Relaxed structures from a DFT study of Zr at the Σ27 (115)[1-10] symmetric tilt grain boundary in fcc Cu

They can include metastable forms and reference structures, such as a clean host or a free molecule. Learned potentials proposed many of the starting structures, and made any amorphous part.

A periodic cell (Cu215Zr), relaxed in r2SCAN with the first 30 atoms held:
216
Lattice="7.5851 0 0 0 13.1378 0 0 0 24.9664" pbc="T T T"
Cu 0 7.559 0.283
Cu 2.528 7.559 0.283
Cu 5.057 7.559 0.283
Cu 1.264 2.945 0.716
Cu 3.793 2.945 0.716
Cu 6.321 2.945 0.716
Cu 1.264 5.498 1.005
Cu 3.793 5.498 1.005
Cu 6.321 5.498 1.005
Cu 0 10.713 0.956
Cu 2.528 10.713 0.956
Cu 5.057 10.713 0.956
Cu 1.264 12.79 1.396
Cu 3.793 12.79 1.396
Cu 6.321 12.79 1.396
Cu 1.264 6.221 23.57
Cu 3.793 6.221 23.57
Cu 6.321 6.221 23.57
Cu 0 4.144 24.01
Cu 2.528 4.144 24.01
Cu 5.057 4.144 24.01
Cu 1.264 12.067 23.961
Cu 3.793 12.067 23.961
Cu 6.321 12.067 23.961
Cu 1.264 9.514 24.25
Cu 3.793 9.514 24.25
Cu 6.321 9.514 24.25
Cu 0 0.99 24.683
Cu 2.528 0.99 24.683
Cu 5.057 0.99 24.683
Cu 1.263 8.714 2.035
Cu 3.79 8.713 2.036
Cu 6.317 8.713 2.036
Cu 0.004 1.587 2.284
Cu 2.531 1.587 2.282
Cu 5.061 1.587 2.282
Cu 2.526 4.087 2.63
Cu 5.055 4.087 2.63
Cu 7.583 4.088 2.63
Cu 2.521 6.683 3.009
Cu 5.05 6.685 3.009
Cu 7.579 6.679 3.01
Cu 1.261 10.963 3.08
Cu 3.791 10.961 3.066
Cu 6.32 10.963 3.08
Cu 1.267 0.121 3.811
Cu 3.796 0.12 3.803
Cu 6.327 0.12 3.811
Cu 1.262 2.536 4.223
Cu 3.791 2.537 4.217
Cu 6.32 2.536 4.224
Cu 2.528 9.144 4.183
Cu 5.044 9.143 4.182
Cu 7.579 9.134 4.174
Cu 1.257 4.981 4.594
Cu 3.786 4.988 4.587
Cu 6.312 4.98 4.594
Cu 2.536 11.601 5.13
Cu 5.043 11.6 5.131
Cu 7.582 11.601 5.143
Cu 1.254 7.341 5.25
Cu 6.304 7.341 5.248
Cu 3.779 7.344 5.256
Cu 2.533 0.89 5.792
Cu 5.048 0.889 5.791
Cu 7.583 0.884 5.805
Cu 2.529 3.292 6.208
Cu 5.039 3.291 6.209
Cu 7.576 3.284 6.213
Cu 6.306 9.85 6.254
Cu 1.258 9.85 6.255
Cu 3.782 9.87 6.291
Cu 2.516 5.673 6.66
Cu 5.039 5.671 6.661
Cu 7.569 5.667 6.655
Cu 1.277 12.335 7.191
Cu 3.785 12.339 7.23
Cu 6.292 12.333 7.194
Cu 2.511 8.094 7.349
Cu 5.039 8.094 7.35
Cu 7.568 8.073 7.334
Cu 1.28 1.617 7.826
Cu 6.295 1.616 7.825
Cu 3.789 1.564 7.862
Cu 1.249 4.034 8.213
Cu 3.776 3.998 8.225
Cu 6.305 4.033 8.215
Cu 7.57 10.495 8.339
Cu 2.499 10.572 8.392
Cu 5.055 10.57 8.39
Cu 1.247 6.428 8.659
Cu 3.772 6.425 8.661
Cu 6.296 6.428 8.66
Cu 3.771 8.704 9.447
Cu 1.244 8.679 9.451
Cu 6.299 8.68 9.451
Cu 2.594 12.981 9.517
Cu 4.985 12.974 9.527
Zr 7.583 13.002 9.556
Cu 2.502 2.444 9.831
Cu 5.06 2.444 9.831
Cu 7.575 2.561 9.847
Cu 2.506 4.941 10.159
Cu 5.032 4.942 10.159
Cu 7.562 4.997 10.172
Cu 1.266 10.83 10.601
Cu 6.29 10.835 10.596
Cu 3.777 10.905 10.56
Cu 1.256 6.844 11.119
Cu 3.772 6.832 11.106
Cu 6.287 6.846 11.119
Cu 3.781 1.129 11.512
Cu 1.27 1.207 11.606
Cu 6.293 1.199 11.604
Cu 2.521 8.873 11.625
Cu 5.023 8.876 11.621
Cu 7.564 8.87 11.621
Cu 3.769 3.625 11.746
Cu 1.24 3.677 11.774
Cu 6.299 3.673 11.772
Cu 2.496 12.227 12.198
Cu 5.059 12.224 12.203
Cu 7.571 12.202 12.27
Cu 2.516 5.55 12.816
Cu 5.029 5.548 12.816
Cu 7.564 5.567 12.821
Cu 1.242 10.206 13.203
Cu 3.769 10.239 13.179
Cu 6.298 10.208 13.201
Cu 7.563 2.549 13.514
Cu 2.512 2.555 13.516
Cu 5.029 2.553 13.514
Cu 1.251 7.615 13.544
Cu 3.778 7.609 13.546
Cu 6.301 7.615 13.544
Cu 1.247 0.433 13.93
Cu 3.774 0.432 13.889
Cu 6.302 0.432 13.931
Cu 1.247 4.503 14.623
Cu 3.774 4.507 14.638
Cu 6.301 4.502 14.623
Cu 2.502 11.6 14.755
Cu 5.032 11.599 14.756
Cu 7.56 11.587 14.78
Cu 2.518 9.097 15.118
Cu 5.037 9.098 15.119
Cu 7.569 9.09 15.125
Cu 1.245 2.217 15.626
Cu 3.772 2.213 15.628
Cu 6.299 2.216 15.626
Cu 2.513 6.525 15.554
Cu 5.046 6.526 15.556
Cu 7.572 6.522 15.55
Cu 1.238 13.043 16.318
Cu 3.765 13.045 16.308
Cu 6.293 13.042 16.319
Cu 2.513 4.022 16.739
Cu 5.044 4.022 16.74
Cu 7.57 4.025 16.735
Cu 1.25 10.638 16.722
Cu 3.774 10.643 16.717
Cu 6.299 10.639 16.723
Cu 1.256 8.216 17.106
Cu 3.783 8.216 17.105
Cu 6.311 8.216 17.106
Cu 2.509 1.53 17.684
Cu 5.037 1.529 17.683
Cu 7.566 1.53 17.683
Cu 1.257 5.85 17.745
Cu 3.786 5.85 17.744
Cu 6.315 5.851 17.745
Cu 2.51 12.26 18.311
Cu 5.037 12.26 18.311
Cu 7.566 12.259 18.311
Cu 2.521 9.883 18.733
Cu 5.045 9.883 18.733
Cu 7.576 9.882 18.731
Cu 1.252 3.286 18.777
Cu 3.782 3.286 18.778
Cu 6.312 3.285 18.778
Cu 2.527 7.5 19.165
Cu 5.055 7.5 19.166
Cu 7.583 7.499 19.165
Cu 1.249 0.77 19.756
Cu 3.778 0.77 19.753
Cu 6.307 0.77 19.756
Cu 2.526 5.076 19.805
Cu 5.055 5.076 19.805
Cu 7.583 5.075 19.806
Cu 1.254 11.553 20.375
Cu 3.783 11.554 20.374
Cu 6.311 11.553 20.376
Cu 1.262 9.12 20.735
Cu 3.79 9.12 20.739
Cu 6.319 9.12 20.735
Cu 2.522 2.57 20.823
Cu 5.05 2.57 20.823
Cu 7.579 2.569 20.825
Cu 1.27 6.709 21.152
Cu 3.798 6.709 21.152
Cu 6.327 6.708 21.153
Cu 1.264 4.412 21.878
Cu 3.791 4.413 21.877
Cu 6.319 4.411 21.878
Cu 2.522 0.112 21.978
Cu 5.05 0.112 21.979
Cu 7.578 0.111 21.98
Cu 2.525 10.659 22.336
Cu 5.053 10.658 22.337
Cu 7.582 10.657 22.337
Cu 0.004 8.162 22.68
Cu 2.532 8.162 22.681
Cu 5.062 8.162 22.681
Cu 1.262 2.156 22.947
Cu 3.79 2.156 22.946
Cu 6.318 2.156 22.947

A periodic cell (Cu215Zr), relaxed in r2SCAN with the first 30 atoms held:
216
Lattice="7.5851 0 0 0 13.1378 0 0 0 24.9664" pbc="T T T"
Cu 0 7.559 0.283
Cu 2.528 7.559 0.283
Cu 5.057 7.559 0.283
Cu 1.264 2.945 0.716
Cu 3.793 2.945 0.716
Cu 6.321 2.945 0.716
Cu 1.264 5.498 1.005
Cu 3.793 5.498 1.005
Cu 6.321 5.498 1.005
Cu 0 10.713 0.956
Cu 2.528 10.713 0.956
Cu 5.057 10.713 0.956
Cu 1.264 12.79 1.396
Cu 3.793 12.79 1.396
Cu 6.321 12.79 1.396
Cu 1.264 6.221 23.57
Cu 3.793 6.221 23.57
Cu 6.321 6.221 23.57
Cu 0 4.144 24.01
Cu 2.528 4.144 24.01
Cu 5.057 4.144 24.01
Cu 1.264 12.067 23.961
Cu 3.793 12.067 23.961
Cu 6.321 12.067 23.961
Cu 1.264 9.514 24.25
Cu 3.793 9.514 24.25
Cu 6.321 9.514 24.25
Cu 0 0.99 24.683
Cu 2.528 0.99 24.683
Cu 5.057 0.99 24.683
Cu 1.262 8.727 2.01
Cu 3.79 8.726 2.009
Cu 6.317 8.727 2.008
Cu 0.004 1.603 2.281
Cu 2.531 1.604 2.28
Cu 5.06 1.604 2.279
Cu 0 4.111 2.633
Cu 2.526 4.111 2.632
Cu 5.056 4.112 2.633
Cu 2.523 6.698 2.994
Cu 5.051 6.697 2.996
Cu 7.579 6.697 2.996
Cu 1.264 10.981 3.068
Cu 3.789 10.977 3.067
Cu 6.323 10.977 3.067
Cu 1.267 0.149 3.791
Cu 3.794 0.149 3.79
Cu 6.324 0.15 3.79
Cu 2.523 9.143 4.127
Cu 5.052 9.14 4.127
Cu 7.581 9.143 4.128
Cu 1.263 2.585 4.215
Cu 3.791 2.584 4.212
Cu 6.321 2.584 4.212
Cu 1.258 5.024 4.606
Cu 3.785 5.023 4.604
Cu 6.316 5.023 4.605
Cu 2.524 11.642 5.109
Cu 5.054 11.634 5.092
Cu 7.584 11.642 5.109
Cu 1.254 7.371 5.24
Cu 3.778 7.374 5.236
Cu 6.312 7.375 5.237
Cu 2.522 0.971 5.746
Cu 5.053 0.968 5.738
Cu 7.584 0.971 5.746
Cu 2.518 3.371 6.218
Cu 5.049 3.373 6.208
Cu 7.579 3.372 6.219
Cu 1.256 9.867 6.171
Cu 3.786 9.87 6.175
Cu 6.309 9.871 6.175
Cu 2.514 5.745 6.697
Cu 7.571 5.745 6.697
Cu 5.043 5.755 6.683
Cu 1.257 12.436 7.115
Cu 3.793 12.429 7.094
Cu 6.306 12.428 7.094
Cu 2.513 8.145 7.323
Cu 5.04 8.145 7.322
Cu 7.569 8.145 7.322
Cu 1.252 1.706 7.787
Cu 3.786 1.713 7.757
Cu 6.304 1.712 7.757
Cu 3.792 4.142 8.237
Cu 6.291 4.141 8.237
Cu 2.514 10.641 8.204
Cu 5.043 10.645 8.217
Cu 7.573 10.641 8.204
Cu 1.248 4.133 8.253
Cu 1.243 6.539 8.718
Cu 3.777 6.542 8.721
Cu 6.295 6.541 8.72
Cu 2.542 -0.001 9.185
Cu 5.044 13.129 9.196
Cu 7.542 13.133 9.189
Cu 1.246 8.86 9.374
Cu 3.771 8.865 9.374
Cu 6.307 8.864 9.374
Cu 5.042 2.487 9.784
Cu 2.545 2.552 9.758
Cu 7.537 2.55 9.758
Cu 5.035 5.039 10.235
Cu 2.518 5.077 10.23
Cu 7.553 5.077 10.23
Cu 1.247 11.246 10.303
Cu 3.766 11.242 10.302
Cu 6.312 11.24 10.303
Cu 1.25 7.084 11.159
Cu 3.785 7.091 11.16
Cu 6.3 7.09 11.159
Cu 3.844 0.811 11.307
Cu 6.239 0.816 11.318
Cu 2.507 9.262 11.441
Cu 5.037 9.278 11.428
Cu 7.567 9.26 11.441
Zr 1.25 0.916 11.461
Cu 3.758 3.499 11.701
Cu 6.312 3.501 11.702
Cu 1.242 3.632 11.718
Cu 7.547 11.826 12.348
Cu 5.038 11.876 12.306
Cu 2.529 11.821 12.351
Cu 2.527 5.527 12.701
Cu 5.043 5.488 12.677
Cu 7.557 5.53 12.701
Cu 5.035 2.41 13.428
Cu 1.242 9.929 13.385
Cu 3.784 9.918 13.388
Cu 6.286 9.922 13.384
Cu 2.496 2.464 13.483
Cu 7.574 2.457 13.481
Cu 1.251 7.448 13.648
Cu 3.789 7.439 13.654
Cu 6.295 7.442 13.653
Cu 3.753 0.316 13.79
Cu 6.326 0.315 13.799
Cu 1.249 0.279 13.997
Cu 3.787 4.449 14.523
Cu 6.295 4.448 14.524
Cu 1.248 4.457 14.523
Cu 2.509 11.456 14.827
Cu 5.034 11.494 14.789
Cu 7.56 11.459 14.825
Cu 2.514 8.927 15.254
Cu 5.041 8.935 15.267
Cu 7.566 8.928 15.253
Cu 3.781 2.14 15.55
Cu 1.243 2.14 15.592
Cu 6.289 2.14 15.552
Cu 2.519 6.392 15.641
Cu 7.57 6.392 15.64
Cu 5.045 6.401 15.656
Cu 3.767 12.986 16.269
Cu 6.297 12.985 16.272
Cu 1.24 12.955 16.362
Cu 2.519 3.964 16.658
Cu 5.043 3.966 16.666
Cu 7.566 3.965 16.658
Cu 1.248 10.546 16.772
Cu 3.782 10.567 16.763
Cu 6.302 10.568 16.764
Cu 1.253 8.109 17.2
Cu 3.779 8.122 17.208
Cu 6.314 8.124 17.209
Cu 2.519 1.487 17.641
Cu 5.038 1.488 17.634
Cu 7.557 1.487 17.642
Cu 1.257 5.738 17.805
Cu 3.785 5.745 17.807
Cu 6.314 5.746 17.807
Cu 2.526 12.209 18.313
Cu 5.04 12.223 18.296
Cu 7.556 12.209 18.314
Cu 1.254 3.248 18.731
Cu 3.784 3.251 18.737
Cu 6.309 3.251 18.737
Cu 2.522 9.825 18.77
Cu 5.049 9.837 18.768
Cu 7.577 9.826 18.771
Cu 2.523 7.429 19.221
Cu 5.053 7.436 19.221
Cu 7.584 7.429 19.222
Cu 1.251 0.742 19.721
Cu 3.78 0.746 19.725
Cu 6.306 0.746 19.725
Cu 2.526 5.004 19.85
Cu 7.582 5.004 19.849
Cu 5.053 5.009 19.852
Cu 1.257 11.525 20.369
Cu 3.788 11.529 20.377
Cu 6.31 11.53 20.376
Cu 2.521 2.54 20.804
Cu 5.05 2.543 20.806
Cu 7.58 2.54 20.803
Cu 1.262 9.086 20.762
Cu 3.792 9.09 20.761
Cu 6.319 9.09 20.762
Cu 1.269 6.665 21.184
Cu 3.796 6.667 21.181
Cu 6.326 6.667 21.181
Cu 1.263 4.372 21.9
Cu 3.791 4.373 21.901
Cu 6.321 4.373 21.9
Cu 2.522 0.095 21.961
Cu 5.05 0.098 21.958
Cu 7.579 0.095 21.961
Cu 2.526 10.651 22.34
Cu 5.055 10.65 22.343
Cu 7.584 10.651 22.34
Cu 0.004 8.151 22.692
Cu 2.533 8.152 22.692
Cu 5.061 8.151 22.691
Cu 1.262 2.13 22.937
Cu 3.79 2.132 22.939
Cu 6.319 2.131 22.938

A periodic cell (Cu215Zr), relaxed in r2SCAN with the first 30 atoms held:
216
Lattice="7.5851 0 0 0 13.1378 0 0 0 24.9664" pbc="T T T"
Cu 0 7.559 0.283
Cu 2.528 7.559 0.283
Cu 5.057 7.559 0.283
Cu 1.264 2.945 0.716
Cu 3.793 2.945 0.716
Cu 6.321 2.945 0.716
Cu 1.264 5.498 1.005
Cu 3.793 5.498 1.005
Cu 6.321 5.498 1.005
Cu 0 10.713 0.956
Cu 2.528 10.713 0.956
Cu 5.057 10.713 0.956
Cu 1.264 12.79 1.396
Cu 3.793 12.79 1.396
Cu 6.321 12.79 1.396
Cu 1.264 6.221 23.57
Cu 3.793 6.221 23.57
Cu 6.321 6.221 23.57
Cu 0 4.144 24.01
Cu 2.528 4.144 24.01
Cu 5.057 4.144 24.01
Cu 1.264 12.067 23.961
Cu 3.793 12.067 23.961
Cu 6.321 12.067 23.961
Cu 1.264 9.514 24.25
Cu 3.793 9.514 24.25
Cu 6.321 9.514 24.25
Cu 0 0.99 24.683
Cu 2.528 0.99 24.683
Cu 5.057 0.99 24.683
Cu 1.262 8.719 2.02
Cu 3.786 8.72 2.013
Cu 6.322 8.719 2.014
Cu 0.003 1.586 2.282
Cu 2.531 1.586 2.282
Cu 5.06 1.588 2.282
Cu 2.526 4.088 2.628
Cu 5.055 4.088 2.628
Cu 7.584 4.087 2.628
Cu 2.522 6.68 2.997
Cu 5.051 6.681 2.996
Cu 7.579 6.678 2.999
Cu 1.263 10.965 3.086
Cu 3.79 10.967 3.086
Cu 6.32 10.967 3.086
Cu 1.266 0.119 3.809
Cu 3.793 0.123 3.808
Cu 6.325 0.123 3.807
Cu 2.521 9.122 4.145
Cu 5.05 9.115 4.12
Cu 7.579 9.122 4.145
Cu 1.262 2.536 4.218
Cu 3.789 2.541 4.219
Cu 6.32 2.54 4.219
Cu 1.258 4.973 4.594
Cu 3.785 4.986 4.59
Cu 6.314 4.986 4.59
Cu 1.252 7.328 5.231
Cu 3.785 7.34 5.242
Cu 6.302 7.34 5.24
Cu 2.523 11.615 5.163
Cu 5.053 11.623 5.154
Cu 7.584 11.615 5.163
Cu 0 0.892 5.794
Cu 2.518 0.893 5.793
Cu 5.051 0.906 5.784
Cu 2.519 3.287 6.215
Cu 5.047 3.313 6.202
Cu 7.575 3.287 6.214
Cu 1.253 9.82 6.197
Cu 3.799 9.819 6.179
Cu 6.292 9.819 6.179
Cu 2.519 5.672 6.658
Cu 5.042 5.69 6.669
Cu 7.563 5.672 6.657
Cu 3.791 12.372 7.22
Cu 6.304 12.371 7.218
Cu 2.515 8.074 7.322
Cu 7.562 8.074 7.321
Cu 1.255 12.349 7.266
Cu 5.039 8.104 7.362
Cu 1.252 1.601 7.833
Cu 3.796 1.627 7.813
Cu 6.294 1.629 7.811
Cu 1.246 4.012 8.218
Cu 3.776 4.042 8.218
Cu 6.303 4.042 8.219
Cu 2.553 10.503 8.229
Cu 7.528 10.503 8.23
Cu 5.041 10.554 8.302
Cu 1.243 6.393 8.645
Cu 3.769 6.454 8.68
Cu 6.303 6.454 8.681
Cu 1.24 8.648 9.406
Cu 5.047 13.045 9.442
Cu 2.581 13.119 9.376
Cu 7.512 13.119 9.369
Cu 3.754 8.747 9.464
Cu 6.311 8.747 9.462
Cu 2.516 2.473 9.809
Cu 5.04 2.456 9.806
Cu 7.565 2.474 9.809
Cu 2.504 4.952 10.174
Cu 5.034 4.954 10.165
Cu 7.562 4.954 10.176
Cu 3.835 11.019 10.491
Cu 6.251 11.018 10.494
Zr 1.251 11.05 10.496
Cu 1.244 6.85 11.102
Cu 3.784 6.858 11.112
Cu 6.288 6.859 11.114
Cu 1.25 0.977 11.405
Cu 3.776 1.081 11.485
Cu 6.312 1.08 11.486
Cu 2.51 8.869 11.638
Cu 5.035 8.934 11.591
Cu 7.562 8.873 11.632
Cu 1.24 3.549 11.712
Cu 3.769 3.578 11.713
Cu 6.297 3.578 11.713
Cu 5.044 12.197 12.279
Cu 2.588 12.214 12.37
Cu 7.5 12.208 12.377
Cu 2.508 5.497 12.763
Cu 5.038 5.49 12.767
Cu 7.568 5.499 12.762
Cu 3.768 10.184 13.22
Cu 6.303 10.182 13.221
Cu 1.243 10.19 13.253
Cu 2.509 2.573 13.509
Cu 5.035 2.579 13.504
Cu 7.561 2.575 13.511
Cu 6.299 7.563 13.549
Cu 1.25 7.568 13.552
Cu 3.786 7.562 13.551
Cu 1.251 0.471 13.902
Cu 3.804 0.487 13.943
Cu 6.283 0.488 13.944
Cu 1.246 4.531 14.625
Cu 3.776 4.535 14.627
Cu 6.303 4.537 14.627
Cu 2.509 11.603 14.795
Cu 5.035 11.606 14.767
Cu 7.559 11.602 14.799
Cu 2.518 9.073 15.138
Cu 5.042 9.083 15.123
Cu 7.566 9.071 15.139
Cu 1.245 2.237 15.623
Cu 3.774 2.248 15.635
Cu 6.299 2.25 15.635
Cu 2.517 6.53 15.58
Cu 5.044 6.53 15.59
Cu 7.572 6.53 15.581
Cu 1.239 13.064 16.315
Cu 3.768 13.062 16.321
Cu 6.295 13.062 16.322
Cu 2.514 4.046 16.739
Cu 5.043 4.049 16.743
Cu 7.573 4.045 16.738
Cu 1.248 10.644 16.727
Cu 3.78 10.647 16.725
Cu 6.301 10.646 16.725
Cu 1.254 8.225 17.124
Cu 3.786 8.226 17.126
Cu 6.308 8.225 17.126
Cu 2.51 1.545 17.688
Cu 5.039 1.542 17.686
Cu 7.569 1.545 17.687
Cu 1.258 5.861 17.764
Cu 3.785 5.86 17.767
Cu 6.317 5.859 17.768
Cu 2.511 12.27 18.312
Cu 5.04 12.267 18.311
Cu 7.569 12.271 18.311
Cu 2.519 9.893 18.739
Cu 5.048 9.89 18.739
Cu 7.576 9.893 18.74
Cu 1.255 3.3 18.776
Cu 3.784 3.296 18.778
Cu 6.311 3.297 18.778
Cu 2.527 7.51 19.178
Cu 5.055 7.507 19.182
Cu 7.584 7.511 19.178
Cu 1.251 0.778 19.756
Cu 3.78 0.776 19.756
Cu 6.307 0.776 19.756
Cu -0.001 5.079 19.816
Cu 2.528 5.079 19.816
Cu 5.056 5.08 19.818
Cu 1.255 11.561 20.375
Cu 3.785 11.56 20.377
Cu 6.311 11.56 20.377
Cu 1.262 9.128 20.743
Cu 3.79 9.127 20.742
Cu 6.319 9.127 20.742
Cu 2.522 2.575 20.822
Cu 5.051 2.574 20.825
Cu 7.58 2.575 20.822
Cu 1.27 6.711 21.158
Cu 3.797 6.712 21.16
Cu 6.329 6.712 21.159
Cu 1.264 4.413 21.883
Cu 3.792 4.413 21.882
Cu 6.322 4.413 21.882
Cu 2.522 0.115 21.977
Cu 5.051 0.116 21.984
Cu 7.579 0.115 21.978
Cu 2.526 10.662 22.338
Cu 5.054 10.661 22.34
Cu 7.582 10.662 22.338
Cu 0.005 8.164 22.684
Cu 2.532 8.164 22.684
Cu 5.061 8.164 22.684
Cu 1.262 2.155 22.945
Cu 3.789 2.157 22.947
Cu 6.319 2.157 22.947

A periodic cell (Cu215Zr), relaxed in r2SCAN with the first 30 atoms held:
216
Lattice="7.5851 0 0 0 13.1378 0 0 0 24.9664" pbc="T T T"
Cu 0 7.559 0.283
Cu 2.528 7.559 0.283
Cu 5.057 7.559 0.283
Cu 1.264 2.945 0.716
Cu 3.793 2.945 0.716
Cu 6.321 2.945 0.716
Cu 1.264 5.498 1.005
Cu 3.793 5.498 1.005
Cu 6.321 5.498 1.005
Cu 0 10.713 0.956
Cu 2.528 10.713 0.956
Cu 5.057 10.713 0.956
Cu 1.264 12.79 1.396
Cu 3.793 12.79 1.396
Cu 6.321 12.79 1.396
Cu 1.264 6.221 23.57
Cu 3.793 6.221 23.57
Cu 6.321 6.221 23.57
Cu 0 4.144 24.01
Cu 2.528 4.144 24.01
Cu 5.057 4.144 24.01
Cu 1.264 12.067 23.961
Cu 3.793 12.067 23.961
Cu 6.321 12.067 23.961
Cu 1.264 9.514 24.25
Cu 3.793 9.514 24.25
Cu 6.321 9.514 24.25
Cu 0 0.99 24.683
Cu 2.528 0.99 24.683
Cu 5.057 0.99 24.683
Cu 1.262 8.744 2
Cu 3.789 8.745 1.998
Cu 6.32 8.745 1.997
Cu 0.004 1.608 2.28
Cu 2.531 1.608 2.28
Cu 5.061 1.609 2.28
Cu 0 4.119 2.627
Cu 2.527 4.119 2.627
Cu 5.056 4.115 2.622
Cu 2.524 6.712 2.974
Cu 5.053 6.711 2.976
Cu 7.581 6.712 2.974
Cu 1.264 11.002 3.087
Cu 3.792 11.003 3.087
Cu 6.322 11.002 3.087
Cu 1.267 0.171 3.8
Cu 3.796 0.173 3.798
Cu 6.324 0.173 3.798
Cu 2.522 9.156 4.109
Cu 5.053 9.155 4.101
Cu 7.583 9.155 4.109
Cu 1.264 2.611 4.208
Cu 3.789 2.613 4.206
Cu 6.323 2.612 4.207
Cu 1.26 5.047 4.59
Cu 3.791 5.048 4.586
Cu 6.313 5.047 4.587
Cu 2.528 11.693 5.145
Cu 5.055 11.695 5.143
Cu 7.583 11.693 5.145
Cu 1.256 7.382 5.208
Cu 3.786 7.388 5.208
Cu 6.309 7.386 5.207
Cu 2.524 1.026 5.743
Cu 5.053 1.038 5.739
Cu 7.581 1.027 5.743
Cu 1.257 9.892 6.143
Cu 3.787 9.882 6.127
Cu 6.31 9.883 6.128
Cu 2.52 3.426 6.21
Cu 5.05 3.434 6.203
Cu 7.581 3.426 6.21
Cu 2.527 5.776 6.679
Cu 5.046 5.79 6.702
Cu 7.565 5.776 6.68
Cu 1.256 12.543 7.144
Cu 3.796 12.547 7.141
Cu 6.303 12.547 7.142
Cu 2.519 8.161 7.267
Cu 5.043 8.164 7.289
Cu 7.565 8.161 7.266
Cu 1.253 1.81 7.765
Cu 3.778 1.818 7.757
Cu 6.312 1.819 7.758
Cu 2.536 10.731 8.12
Cu 5.043 10.688 8.126
Cu 7.55 10.731 8.118
Cu 1.251 4.192 8.272
Cu 3.783 4.192 8.265
Cu 6.303 4.194 8.265
Cu 1.25 6.592 8.691
Cu 3.767 6.591 8.743
Cu 6.311 6.593 8.746
Cu 2.52 0.169 9.218
Cu 5.044 0.198 9.212
Cu 7.567 0.173 9.218
Cu 1.244 9.005 9.212
Cu 3.763 8.92 9.293
Cu 6.312 8.922 9.294
Cu 2.514 2.565 9.817
Cu 5.039 2.585 9.815
Cu 7.564 2.568 9.818
Cu 1.246 11.448 10.157
Cu 3.801 11.443 10.158
Cu 6.28 11.445 10.159
Cu 2.523 5.111 10.257
Cu 5.036 5.12 10.262
Cu 7.551 5.111 10.254
Cu 3.844 7.218 11.196
Cu 6.23 7.221 11.199
Cu 2.547 9.634 11.233
Cu 7.522 9.631 11.237
Zr 1.244 7.342 11.314
Cu 5.034 9.477 11.278
Cu 1.249 0.93 11.38
Cu 3.78 0.913 11.379
Cu 6.303 0.917 11.379
Cu 1.241 3.577 11.716
Cu 3.774 3.56 11.719
Cu 6.29 3.561 11.719
Cu 2.509 11.927 12.249
Cu 5.042 11.884 12.25
Cu 7.573 11.926 12.249
Cu 2.542 5.465 12.742
Cu 5.035 5.522 12.718
Cu 7.531 5.464 12.737
Cu 1.24 9.741 13.281
Cu 3.764 9.853 13.297
Cu 6.3 9.851 13.299
Cu 2.504 2.341 13.371
Cu 5.032 2.334 13.37
Cu 7.559 2.341 13.37
Cu 3.746 7.39 13.704
Cu 6.331 7.389 13.707
Cu 3.778 0.244 13.815
Cu 6.297 0.244 13.815
Cu 1.244 0.257 13.817
Cu 1.244 7.248 13.957
Cu 3.792 4.343 14.519
Cu 6.284 4.343 14.516
Cu 1.244 4.381 14.524
Cu 2.489 11.402 14.721
Cu 5.03 11.396 14.733
Cu 7.568 11.402 14.721
Cu 2.52 8.912 15.25
Cu 5.038 8.896 15.228
Cu 7.559 8.913 15.252
Cu 1.239 2.092 15.505
Cu 3.767 2.078 15.507
Cu 6.296 2.078 15.507
Cu 2.557 6.281 15.744
Cu 5.042 6.32 15.658
Cu 7.528 6.28 15.747
Cu 1.235 12.923 16.234
Cu 3.764 12.914 16.236
Cu 6.293 12.915 16.235
Cu 2.515 3.889 16.668
Cu 5.041 3.894 16.67
Cu 7.564 3.889 16.669
Cu 1.247 10.527 16.728
Cu 3.775 10.523 16.727
Cu 6.304 10.523 16.727
Cu 1.253 8.061 17.182
Cu 3.787 8.071 17.191
Cu 6.304 8.072 17.192
Cu 2.508 1.439 17.59
Cu 5.035 1.443 17.591
Cu 7.563 1.44 17.59
Cu 1.256 5.674 17.833
Cu 3.795 5.679 17.838
Cu 6.302 5.679 17.839
Cu 2.509 12.181 18.266
Cu 5.038 12.182 18.262
Cu 7.568 12.181 18.266
Cu 1.252 3.188 18.739
Cu 3.78 3.19 18.743
Cu 6.31 3.19 18.744
Cu 2.518 9.796 18.739
Cu 5.048 9.797 18.74
Cu 7.578 9.794 18.739
Cu 2.525 7.396 19.212
Cu 5.053 7.398 19.216
Cu 7.582 7.397 19.213
Cu 1.249 0.718 19.693
Cu 3.778 0.717 19.691
Cu 6.305 0.717 19.692
Cu 2.525 4.96 19.861
Cu 5.054 4.957 19.869
Cu 7.582 4.96 19.861
Cu 1.254 11.504 20.346
Cu 3.784 11.505 20.343
Cu 6.311 11.505 20.343
Cu 1.263 9.071 20.744
Cu 3.79 9.072 20.744
Cu 6.32 9.072 20.745
Cu 2.521 2.503 20.812
Cu 5.049 2.504 20.812
Cu 7.578 2.503 20.812
Cu 1.268 6.646 21.18
Cu 3.797 6.646 21.18
Cu 6.325 6.645 21.18
Cu 2.521 0.077 21.941
Cu 5.048 0.078 21.942
Cu 7.577 0.078 21.941
Cu 1.263 4.35 21.906
Cu 3.79 4.35 21.908
Cu 6.321 4.35 21.908
Cu 2.526 10.646 22.329
Cu 5.054 10.648 22.328
Cu 7.582 10.646 22.329
Cu 0.004 8.149 22.684
Cu 2.533 8.149 22.684
Cu 5.061 8.149 22.684
Cu 1.261 2.115 22.941
Cu 3.789 2.114 22.94
Cu 6.318 2.114 22.94
